Simulation summary

CH₃CHOH adsorbed on Ru(0001) precovered with 0.6 cymene per nm², 1.59 nm² cell, cymene: p-cymene / rev-vdW-DF2 (remark: this method missed its lab check on clean surfaces) / ΔE_f (vs. CH₄(g), H₂O(g), H₂(g)) 1.34 eV